amorphous InGaZnO<sub>4</sub> cooled from the melt at 3 K/ps, O atom (neighbours Zn at 1.92 Å (which has 4 O), Zn at 1.94 Å (4 O), Zn at 2.12 Å (4 O), In at 2.12 Å (5 O)), pristine, quenched model 4, 1 eV broadening, energies calibrated against the measured ZnO peak | r2SCAN with half a core hole (remark: such values missed their lab check; a learned potential made the glass) | photon energy at which the O K-edge absorption cross section first reaches 0.25 Mb: 532.12 eV | absorption-weighted mean photon energy ⟨E⟩ at the O K edge from 528 to 548 eV: 538.90 eV | energy of the sole O K-edge XANES peak: 535.5 eV